Simulation summary

polar orthorhombic (Pca21) ZrO2 with Gd on 6.25% of the cation sites and compensating vacancies on 1.56% of the O sites, (001) film, biaxial strain ε = -2%, one quasi-random cation arrangement in a Zr30Gd2O63 cell by r2SCAN+rVV10 → density 6.289 g/cm^3, effective frequency of the polar phonons 275 1/cm
O-doped wurtzite AlN with O on 6.25% of anion sites and charge-compensating vacancies on 2.08% of cation sites, (0001)-oriented film, 0% biaxial strain, Al47N45O3 supercell by r2SCAN+rVV10 → density 3.253 g/cm^3, ω_eff,⊥ of the polar phonons (⊥ c) 679 1/cm, effective polar phonon frequency along the c axis 602 1/cm
gallium- and scandium-doped Pca2_1 ZrO2 with the two dopants on 6.25% and 6.25% of the cation sites respectively and 3.12% of the O sites vacant for charge compensation, fully relaxed, single Zr28Ga2Sc2O62 SQS by r2SCAN+rVV10 (remark: the polar phase is strongly distorted) → density 5.797 g/cm^3, effective frequency of the polar phonons 263 1/cm
monoclinic ZrO2 (P21/c) with uncompensated O vacancies on 1.56% of O sites, constrained to polar-phase (111) (ε_biaxial = 0%), own most stable orientation, Zr32O63 per cell by r2SCAN+rVV10 (remark: the monoclinic phase is strongly distorted) → density 5.733 g/cm^3, effective frequency of the polar phonons 293 1/cm
Sc/Ta co-substituted ZrO2 (monoclinic, P21/c) with cation fractions of 12.5% and 12.5%, respectively, fully relaxed, single Zr24Sc4Ta4O64 SQS by r2SCAN+rVV10 → density 6.213 g/cm^3, effective frequency of the polar phonons 347 1/cm
polar orthorhombic (Pca21) HfO2 with B on 12.5% of the cation sites and compensating vacancies on 3.12% of the O sites, fully relaxed, single Hf28B4O62 SQS by r2SCAN+rVV10 → density 9.484 g/cm^3, effective frequency of the polar phonons 312 1/cm
monoclinic (P21/c) Hf0.5Zr0.5O2 with Eu on 18.8% of the cation sites and compensating vacancies on 4.69% of the O sites, stress-free, one quasi-random Hf13Zr13Eu6O61 cell by r2SCAN+rVV10 → density 7.777 g/cm^3, effective frequency of the polar phonons 329 1/cm
cubic HfN (space group Fm-3m, no. 225), random distribution of nitrogen vacancies, defect-to-lattice-site ratio 12.0:100, corresponding to 24% of the nitrogen positions by PBEsol → density 13.9 g/cm^3, volume dilatation referred to a perfect lattice of as many sites (uncertain by no less than 0.5 percentage points) -0.3 %
wurtzite AlN alloyed with In and Y at 8.33% and 8.33% of the cation sites, respectively, fully relaxed, single Al40In4Y4N48 SQS by r2SCAN+rVV10 → density 3.940 g/cm^3, ω_eff,⊥ of the polar phonons (⊥ c) 615 1/cm, effective polar phonon frequency along the c axis 554 1/cm
polar orthorhombic (Pca21) HfO2 with Gd on 6.25% of the cation sites and compensating vacancies on 1.56% of the O sites, (001) film at +1% biaxial strain, one quasi-random Hf30Gd2O63 cell by r2SCAN+rVV10 → density 10.182 g/cm^3, effective frequency of the polar phonons 292 1/cm
tetragonal Hf0.5Zr0.5O2:La,Ta (P42/nmc, 12.5% La and 12.5% Ta relative to all cations), fully relaxed, single Hf12Zr12La4Ta4O64 SQS by r2SCAN+rVV10 (remark: the tetragonal cell is distorted, and is tetragonal only on average; the atoms moved further after the cell was relaxed, which leaves some stress) → density 8.281 g/cm^3, effective frequency of the polar phonons 245 1/cm
Ce-substituted Pca2₁ Hf0.5Zr0.5O2, 12.5% of cation sites, (001) film, biaxial strain ε = 0%, one quasi-random cation arrangement in a Hf14Zr14Ce4O64 cell by r2SCAN+rVV10 → density 8.063 g/cm^3, effective frequency of the polar phonons 291 1/cm
polar orthorhombic (Pca21) Hf0.5Zr0.5O2 with Ba on 6.25% of the cation sites and compensating vacancies on 3.12% of the O sites, (001) film, biaxial strain ε = -2%, one quasi-random cation arrangement in a Hf15Zr15Ba2O62 cell by r2SCAN+rVV10 → density 8.294 g/cm^3, effective frequency of the polar phonons 313 1/cm
tetragonal P42/nmc HfO2 with Ga substituting 18.8% of the cation sites and charge-compensating vacancies on 4.69% of the O sites, fully relaxed, single Hf26Ga6O61 SQS by r2SCAN+rVV10 (remark: the tetragonal cell is distorted, and is tetragonal only on average) → density 9.581 g/cm^3, effective frequency of the polar phonons 279 1/cm
Ta2Cl10 (solid), 3 formula units per primitive cell of the C2/m molecular crystal by rev-vdW-DF2 → density 3.752 g/cm^3, length of the unique-axis lattice vector 17.806 Å, lowest optical phonon frequency at Γ 24 1/cm
solid Pd(C8H8NO)2 (C8H8NO has SMILES CC([O-])=Cc1ccccn1), 2 formula units per primitive cell of the P21/c molecular crystal by rev-vdW-DF2 → density 1.820 g/cm^3, length of the unique-axis lattice vector 5.846 Å, lowest optical phonon frequency at Γ 31 1/cm
wurtzite Al0.75Sc0.25N with La on 16.7% of the cation sites, stress-free, one quasi-random Al28Sc12La8N48 cell by r2SCAN+rVV10 → density 4.175 g/cm^3, ω_eff,⊥ of the polar phonons (⊥ c) 486 1/cm, effective polar phonon frequency along the c axis 418 1/cm
solid Li2(hmds)2(C4H10O)2 (C4H10O has SMILES CCOCC), 2 formula units per primitive cell of the P-4n2 molecular crystal by rev-vdW-DF2 → density 1.033 g/cm^3, lattice constant a 9.641 Å, lattice constant c 16.707 Å
polar orthorhombic (Pca21) HfO2 with Pr on 12.5% of the cation sites and compensating vacancies on 3.12% of the O sites, fully relaxed, single Hf28Pr4O62 SQS by r2SCAN+rVV10 (remark: the polar phase is strongly distorted) → density 9.911 g/cm^3, effective frequency of the polar phonons 274 1/cm
cubic AlOs (space group Pm-3m, no. 221), random distribution of aluminum vacancies, defect-to-lattice-site ratio 6.1:100, corresponding to 12% of the aluminum positions by PBEsol → density 13.6 g/cm^3, volume dilatation referred to a perfect lattice of as many sites (uncertain by no less than 0.5 percentage points) -2.8 %
tetragonal (P42/nmc) Hf0.5Zr0.5O2 with Y on 12.5% of the cation sites and compensating vacancies on 3.12% of the O sites, clamped to the polar phase's (111) plane at -2% biaxial strain, in its own lowest orientation, one quasi-random Hf14Zr14Y4O62 cell by r2SCAN+rVV10 → density 7.984 g/cm^3, effective frequency of the polar phonons 230 1/cm
wurtzite GaN containing 16.7 at.% scandium relative to total cations, (0001) film, biaxial strain ε = +2%, one quasi-random cation arrangement in a Ga40Sc8N48 cell by r2SCAN+rVV10 → density 5.479 g/cm^3, ω_eff,⊥ of the polar phonons (⊥ c) 521 1/cm, effective polar phonon frequency along the c axis 473 1/cm
orthorhombic TiSi (space group Pnma, no. 62), random distribution of silicon vacancies, defect-to-lattice-site ratio 3.1:100, corresponding to 6% of the silicon positions by PBEsol → density 4.28 g/cm^3, volume dilatation referred to a perfect lattice of as many sites (uncertain by no less than 0.5 percentage points) -0.9 %
tetragonal P42/nmc ZrO2 with Ca substituting 3.12% of the cation sites and charge-compensating vacancies on 1.56% of the O sites, polar-phase (001) in-plane lattice, ε_∥ = 0%, this phase in its lowest-energy epitaxial orientation, single quasirandom Zr31CaO63 supercell by r2SCAN+rVV10 → density 5.924 g/cm^3, effective frequency of the polar phonons 202 1/cm
solid In2(C7H8NO)2(Me)4 (C7H8NO has SMILES CC([O-])c1ccccn1), molecular crystal, P2/c symmetry, primitive-cell Z = 2, hypothetical structure with the Ga analogue as template by rev-vdW-DF2 → density 1.753 g/cm^3, length of the unique-axis lattice vector 8.649 Å
solid Tm(C2H12B2N)3(thf) (C2H12B2N has SMILES [BH3-][N+]([BH3-])(C)C), 4 formula units per primitive cell of the P21/c molecular crystal by rev-vdW-DF2 → density 1.427 g/cm^3, length of the unique-axis lattice vector 10.745 Å
polar orthorhombic (Pca21) ZrO2 with Ce on 12.5% of the cation sites, (111) film at +2% biaxial strain, one quasi-random Zr28Ce4O64 cell by r2SCAN+rVV10 → density 6.022 g/cm^3, effective frequency of the polar phonons 266 1/cm
solid Co(hmds)(tmeda)(C4H14NSi2) (C4H14NSi2 has SMILES C[SiH](C)[N-][SiH](C)C), crystal of discrete molecules, P21, 2 f.u. per primitive cell by rev-vdW-DF2 → density 1.169 g/cm^3, length of the unique-axis lattice vector 14.617 Å
tetragonal (P42/nmc) ZrO2 with Ge on 3.12% of the cation sites and uncompensated vacancies on 3.12% of the O sites, stress-free, one quasi-random Zr31GeO62 cell by r2SCAN+rVV10 → density 6.025 g/cm^3, effective frequency of the polar phonons 221 1/cm
polar orthorhombic (Pca21) HfO2 with 75% Zr on the cation sites, the dopants filling adjacent cation planes in turn, normal to the a axis, variable-cell relaxation to zero stress, Zr24Hf8O64 supercell by r2SCAN+rVV10 → density 7.149 g/cm^3, effective frequency of the polar phonons 309 1/cm
cubic AlRu (space group Pm-3m, no. 221), random distribution of interstitial nitrogen, 2.8 defects per 100 lattice sites by PBEsol → density 7.98 g/cm^3, volume dilatation referred to a perfect lattice of as many sites (uncertain by no less than 0.5 percentage points) 1.6 %
wurtzite GaN alloyed with Zn and Ti at 4.17% and 4.17% of the cation sites, respectively, fully relaxed, single Ga44Zn2Ti2N48 SQS by r2SCAN+rVV10 → density 6.034 g/cm^3, ω_eff,⊥ of the polar phonons (⊥ c) 549 1/cm, effective polar phonon frequency along the c axis 524 1/cm